DFT results

Compound & Space group & System & Theory & Remark & Result \\
\hline
V_O–2H complex near the a-SiO$_{2}$/a-InGaZnO$_{4}$ interface in model 2 & - & 6.6 Å into the amorphous InGaZnO4 from interface 1 & HISS & one site in one model; shallow levels aren't counted; the passivant doesn't stay bonded at the defect; includes a wider rearrangement of the stack & stable charge across the gap of amorphous InGaZnO4 4 e \\
ceria (CeO$_{2}$) & Fm$\bar{3}$m & ruthenium in an interstitial position (Ru$_\text{i}$) & r²SCAN with HSE06 band edges & a lower state may be missing; less sure for a partly filled d or f shell; r2SCAN misplaces the host's 4f levels; a charge may not be stable; the host's gap may be too narrow & transition level above valence band (+3/+2) 2.21 eV; transition level below conduction band (+3/+2) 1.41 eV \\
gas-phase reaction HfF4(NH3) → HfF4 + NH3 & - & - & PBE0-D3(BJ) & - & Hf-N distance to the leaving ligand in the reactant 2.424 Å; total Wiberg-Mayer bond order to the leaving ligand 0.32; relaxed force constant of the bond that breaks 86 N/m; Bader charge on the leaving ligand in the reactant 0.09 e; electronic dissociation energy to unrelaxed fragments 127 kJ/mol \\
the aqueous cleavage of the Si-N bond of Si(NHSiH3)2(OH)-NHSiH3 (a cluster model of silicon nitride) by water (helped by NH3) & - & 3 further explicit waters, etchant at 1 mol/L, associative path & ωB97M-V/SMD//B3LYP-D4 & this method missed its lab check & electronic energy of the reactant complex relative to the separated reactants -42.7 kJ/mol; electronic energy of the first transition state relative to the separated reactants (Si-O forms) -7.3 kJ/mol; electronic energy of the first intermediate relative to the separated reactants (adduct) -13.4 kJ/mol; electronic energy of the second transition state relative to the separated reactants (H transfer) -9.5 kJ/mol; electronic energy of the second intermediate relative to the separated reactants (adduct) -31.6 kJ/mol; electronic energy of the third transition state relative to the separated reactants (H transfer) -6.1 kJ/mol \\
cubic Al & Fm$\bar{3}$m & pair of hydrogen interstitials, 108-site supercell, 3.61 Å apart, sharing 1 host neighbour, each H beside 4 Al & DFT-r2SCAN & not checked against measurements & binding energy (positive if they attract) -0.019 eV \\
one Cl atom replacing one O atom in amorphous In-Ga-Zn oxide (In:Ga:Zn atomic ratio 1:3:6) & - & Fermi level at the conduction band minimum, against ½Cl2 and ½O2 & HSE06 (relaxed in HSE06) & a learned potential made the glass; not checked against measurements; some of its traps are shallow in r2SCAN, and may ionise in a larger cell & standard deviation over sites of the formation energy (charge -1) 1 eV \\
gas-phase electron-impact dissociative ionization AlH(CF$_{3}$) + e⁻ → CF$_{3}$⁺ + AlH + 2e⁻ & - & - & B2GP-PLYP-D3(BJ)//ωB97X-D3(BJ) & not checked against measurements & thermochemical threshold energy at 0 K 10.94 eV \\
TiO$_{2}$ in the rutile structure with Hf occupying 1 of the Ti sites in 8 formula units & - & (110) film at -2% biaxial strain, space group C2/m, the ideal rutile cell's axes a ≤ b, single domain at 0 K and fixed strain & DFT (LDA) & the same calculation in r2SCAN+rVV10 missed its lab check; a very soft mode makes the permittivity uncertain normal to the film; for one orientation of the dopants; undoped rutile TiO2 comes out much too soft & lowest principal static permittivity 68.4; middle principal static permittivity 95.3; highest principal static permittivity 329 \\
Si(100)-(2×1) slab fully Cl-capped at the dimers, one Cl per dimer atom & - & etch step (*Si)2(*SiCl)SiCl + Cl(g) → (*Si)(*SiCl)SiCl2 + *Si• (Cl• breaking the Si-Si back bond), 1.18 nm² cell & RPBE//r²SCAN+rVV10 & not checked against measurements; its electronic state is in doubt; other bonds change too; without the halogen atom's spin-orbit coupling & reaction energy (from the separated reactants to the product) -0.69 eV \\
sublimation Ga2(C4H11N2)2(Me)4(s) → Ga2(C4H11N2)2(Me)4(g) (C4H11N2 has SMILES CC(C)(C)N[NH-]) & - & molecular crystal, space group Pca21, 4 formula units per primitive cell, an ordered model of a disordered crystal & r²SCAN+rVV10//rev-vdW-DF2 & the same calculation in rev-vdW-DF2 missed its lab check on differences between like compounds & static sublimation energy (no vibrations) 126.2 kJ/mol; sublimation enthalpy at 298 K (estimated as the static energy minus 2RT) 121.3 kJ/mol \\
phosphosilicate glass (PSG) with P:Si = 1:8 (Si$_{32}$P$_{4}$O$_{74}$ model) & - & reaction P-O + H2O → P-OH + H-O of one molecule with one P-O bond, at one 1.56 Å bond picked for a low transition state, with the attacked P bonded to 4 O, and the leaving O to 1 P and 1 Si at an angle of 153° to the bond & transition-state theory on r²SCAN+rVV10 & not checked against measurements; the glass is a bond-switching model; other bonds change too; may be several orders of magnitude too high; the highest of 2 saddles; the H passes by way of another atom; rough, as the saddle's unstable mode wasn't resolved; a higher saddle may lie on the way; no tunnelling or back reaction & log10 of the rate constant in s⁻¹ (once the molecule is beside the bond, 25 °C) -10.4; log10 of the rate per bond in s⁻¹ (in equilibrium with the gas at 1 bar, 25 °C) -10.4 \\
reaction Mo((CH3)3CN)2* + O* → Mo(CH3C(CH2)(CH3)N)((CH3)3CN)* + OH* on Mo(111) & - & - & rev-vdW-DF2 & - & C-H distance in the transition state (breaking bond) 1.48 Å; H-O distance in the transition state (forming bond) 1.25 Å; magnitude of the transition state's imaginary frequency (rigid slab) 1447 cm-1; net Bader charge on the adsorbate in the transition state -2.33 e; zero-point correction to the forward barrier -0.17 eV \\
gas-phase dissociative electron attachment e⁻ + LaEtCl2 → LaCl2⁻ + C2H5 & - & - & B2GP-PLYP-D3(BJ)//ωB97X-D3(BJ) & not checked against measurements & thermochemical threshold energy at 0 K 1.39 eV \\
GaN & - & iron substitutional on gallium (Fe$_\text{Ga}$), net spin 5 μB at charge 0 and 4 μB at charge -1 & HISS & this level is far from its measurements; such values missed their lab check & relaxation energy (charge 0, from the geometry of charge -1) 0.63 eV; Huang Rhys factor (charge 0, from the geometry of charge -1) 8.3; effective phonon energy (charge 0, along the 0/-1 configuration coordinate) 71 meV; relaxation energy (charge -1, from the geometry of charge 0) 0.61 eV; Huang Rhys factor (charge -1, from the geometry of charge 0) 8.5; effective phonon energy (charge -1, along the 0/-1 configuration coordinate) 67 meV \\
reactant adduct of the vapor-phase abstraction step GeCl$_{2}$ + SiH$_{3}$ → GeCl + SiH$_{3}$Cl & - & doublet & ωB97X-D3(BJ) & - & Ge-Cl distance (bond that the reaction breaks) 2.16 Å; Ge-Cl Mayer bond order (bond that the reaction breaks) 1.04; Si-Cl distance (bond that the reaction forms) 3.67 Å; Si-Cl Mayer bond order (bond that the reaction forms) 0.04 \\
the reaction cyclo[CCHCH(O)CHCHCH]* → cyclo[CCH(O)CHCCHCH]* + H* on W(110) & - & - & r²SCAN+rVV10//rev-vdW-DF2 & not checked against measurements & reaction energy (each species adsorbed separately) 0.10 eV \\
gaseous Sn(OtBu)4 & - & name: tetrakis(tert-butoxo)tin & ωB97X-D3(BJ) & - & Sn-O distance (center to ligand) 1.942 Å; smallest O-Sn-O angle 108 degrees; largest O-Sn-O angle 113 degrees \\
reaction Al(C2H5)(Cp)* → Al(C2H5)* + (Cp)* on Al-terminated RuAl(100) & - & - & harmonic transition-state theory on optB88-vdW//rev-vdW-DF2 & the same calculation in rev-vdW-DF2 missed its lab check on barriers; the barrier may be too low, as DFT didn't follow the whole path & log10 of the forward rate constant in s⁻¹ (200 °C) 4.5; log10 of the forward rate constant in s⁻¹ (300 °C) 6.0; log10 of the forward rate constant in s⁻¹ (400 °C) 7.1; log10 of the backward rate constant in s⁻¹ (300 °C, per site at unit coverages) 7.2 \\
gas-phase protolysis CoCp2 + HCOOH → Co(HCOO)Cp + CpH & - & - & PW6B95-D3(BJ)//ωB97X-D3(BJ) & the same calculation in ωB97M-V missed its lab check on activation energies; part of the path wasn't followed, so the barrier may be higher & activation enthalpy at 298 K (from separated reactants, doublet path) 86.9 kJ/mol \\
hexagonal CaRh$_{3}$B$_{2}$ & P6/mmm & r2SCAN structure & LAK & - & product ρλ of resistivity and mean free path (constant mean free path, along a) 28.7 ×10⁻¹⁶ Ω m²; product ρλ of resistivity and mean free path (constant mean free path, along c) 16.8 ×10⁻¹⁶ Ω m²; product ρλ of resistivity and mean free path (constant mean free path, from the conductivity's mean over directions) 23.2 ×10⁻¹⁶ Ω m² \\
Ge(110) slab with H atoms on the remaining surface sites & - & band of the Ge-Si stretch of SiH3 bonded to Ge (one mode per cell) at the reacting site before the step SiH3* → SiH* + H2(g) (at two bonded surface atoms (Ge-SiH3 and Ge-H)), 1.4 nm² cell & rev-vdW-DF2 & - & mean length of the stretching bonds 2.410 Å \\
bare Ru(0001) surface & - & trimethylamine adsorbed, 1.01 nm² cell & r²SCAN+rVV10 & - & shortest distance from the molecule's N to the surface's Ru 2.28 Å; net Bader charge of the adsorbed molecule 0.07 e \\
CH$_{3}$CH(ads) → CH$_{3}$(ads) + CH(ads) on Si-terminated t-WSi$_{2}$(112) & - & - & RPBE//rev-vdW-DF2 & not checked against measurements; the surface itself rearranges & reaction energy (each species adsorbed separately) -0.83 eV \\
the reaction N2* → 2 N* on Al-terminated Al3Ti(110) & - & - & harmonic transition-state theory on RPBE//rev-vdW-DF2 & the reactant is unbound in this method, so this means little & log10 of the forward rate constant in s⁻¹ (200 °C) 10.1; log10 of the forward rate constant in s⁻¹ (300 °C) 10.7; log10 of the forward rate constant in s⁻¹ (400 °C) 11.1 \\